Calculated properties

We ran r2SCAN+D3(BJ)-ATM on the point defect As_Sb in hexagonal ZrPd2Sb (space group P6_3/mmc) (on 1 of 8 sublattice sites) and found that its substitution energy E_sub is 0.2 eV.
When the (100) surface of ScRhSi3 (space group Cmmm) (3.9 Å film) is calculated with HSE12s, the calculated band-gap energy is 0.0 eV.
When monoclinic Zr2IrZn (space group P2_1/m) is calculated with MACE-MPA-0 (machine-learned potential), the bulk modulus K is 122 GPa.
We ran HSE06 on the (001) surface of Ti2AlO5 (space group Cmcm) (14.5 Å film) and found that its calculated band-gap energy is 0.0 eV.
We ran LDA on the (11-20) surface of WRuNiSi3 (space group R3m) (3.9 Å film) (remark: doubtful: it includes the strain energy of another functional's geometry) and found that its surface energy γ is 2.1 J/m².
When monoclinic Cu2ZrSTe2 (space group C2/m) is calculated with PBEsol, the V/N is 23 Å³ per atom.
When the point defect P_S (site 3 of 3) in monoclinic Pt2S3 (space group C2/m) (on 1 of 18 sublattice sites) is calculated with GAM, the electronic DOS in a window of about ±0.4 eV centered on the Fermi energy is 0.232 states/eV per atom.
We ran HSE06 on the (11-20) surface of KTe (space group P63/mmc) (11.1 Å film) and found that its average nearest-neighbor distance is 3.126 Å, its z_max − z_min of the slab's atomic positions is 8.445 Å and its smallest interatomic separation is 2.793 Å.
When orthorhombic ZrNb2Pt (space group Ama2) is calculated with PET-OMAD-S (machine-learned potential), the V/N is 18 Å³ per atom.
We ran r²SCAN on a (001)-oriented monoclinic Y2Pd2Cu3 surface (space group C2/m) (11.8 Å thin film) and found that its calculated band-gap energy is 0.0 eV.
We ran PBEsol on Pt5NiGe4 (space group Amm2) and found that its electronic DOS in a window of about ±0.4 eV centered on the Fermi energy is 0.411 states/eV per atom.
We ran optB88-vdW on V4C2PS (space group P-6m2) and found that its electronic DOS in a window of about ±0.4 eV centered on the Fermi energy is 0.630 states/eV per atom.
When MgCdSe2 (space group I-42d) is calculated with SCAN+rVV10, the directionally averaged hole effective mass (harmonic mean) is 0.410 m0.
We ran r²SCAN on a (10-11)-oriented trigonal LaZn2As2 surface (space group P-3m1) (9.7 Å thin film) and found that its electronic DOS in a window of about ±0.2 eV centered on the Fermi energy is 0.416 states/eV per atom.
When the point defect Cr_V in cubic V3Te (space group Pm-3n) (on 1 of 24 sublattice sites) is calculated with PBEsol, the electronic DOS in a window of about ±0.4 eV centered on the Fermi energy is 0.666 states/eV per atom.
When cubic MgZrIrAl (space group F-43m) is calculated with PET-MAD-S 1.6 (machine-learned potential), the lowest zone-centre optic mode frequency (negative when imaginary) is 128.4 cm⁻¹.
When tetragonal CdBeZnHgTe4 (space group I-4) is calculated with PBEsol, the conduction-band effective mass is 0.08 m0.
When the point defect Ni_Pt in rhombohedral PtAu (space group R-3m) (on 1 of 16 sublattice sites) is calculated with MACE-MPA-0 (machine-learned potential), the substitution energy E_sub is 0.2 eV.
We ran HSE06 on the point defect Ge_As in hexagonal Ba2Au2SnAs (space group P-6m2) (on 1 of 4 sublattice sites) and found that its substitution energy E_sub is 1.2 eV.
When the point defect Na_Sr (10-fold site) in tetragonal Sr3TiO5 (space group I4/mcm) (on 1 of 12 sublattice sites) is calculated with BEEF-vdW, the calculated largest energy gap near the Fermi level is 3.533 eV and the calculated HOMO-LUMO gap is 0.000 eV.
When a (100)-oriented tetragonal ScZrSe surface (space group P4/nmm) (11.3 Å thin film) is calculated with PBEsol, the work function is 3.4 eV.
When hexagonal Sr6Cu5AgZn6 (space group P-6) is calculated with BEEF-vdW (remark: doubtful: it includes the strain energy of another functional's geometry), the enthalpy of formation is -0.2 eV per atom.
We ran PBEsol+D3(BJ) on a (11-20) film of Rb4BeP2 (about 9 Å thick (on the ordered crystal's own axes)) and found that its calculated direct gap E_g,dir is 0.328 eV.
We ran PBEsol on a (010)-oriented orthorhombic V5Ru6Si surface (space group Cmmm) (6.3 Å thin film) and found that its surface energy γ is 2.9 J/m².
When La2Pd6Zn (space group P-3m1) is calculated with HSE06, the electronic DOS in a window of about ±0.2 eV centered on the Fermi energy is 0.216 states/eV per atom.
When a (010)-oriented orthorhombic Li2ZrO3 surface (space group Cmmm) (14.2 Å thin film) is calculated with vdW-DF-cx (remark: doubtful: it includes the strain energy of another functional's geometry), the surface energy γ is 0.8 J/m².
When monoclinic In2AsSb (space group C2/m) is calculated with r²SCAN, the enthalpy of formation is -0.1 eV per atom.
We ran SevenNet-l3i5+D3(BJ) (machine-learned potential) on Zr2S3OI4 (space group P1) and found that its Hill shear modulus is 7.89 GPa, its Hill-averaged Young's modulus is 20.63 GPa, its maximum phonon frequency at Γ (simulation cell) is 584.4 cm⁻¹, its mixing energy relative to ZrS2I2 and ZrO2I2 in the P-1 structure is -42.28 meV/atom and its isotropic Poisson ratio (VRH) is 0.307.
We ran LDA on tetragonal SrCuCl4 (space group I4/mcm) and found that its highest spin magnetic moment among all atomic sites is 0.325 μ_B.
We ran WC on orthorhombic Na4LiI5 (space group Immm) and found that its conduction-band effective mass is 0.27 m0.
When tetragonal RhNiP (space group P4/nmm) is calculated with HSE06 (remark: doubtful: it includes the strain energy of another functional's geometry), the enthalpy of formation is -0.8 eV per atom.
We ran HISS on the (001) surface of BaPtGa (space group P213) (13.6 Å film) and found that its calculated band-gap energy is 0.0 eV.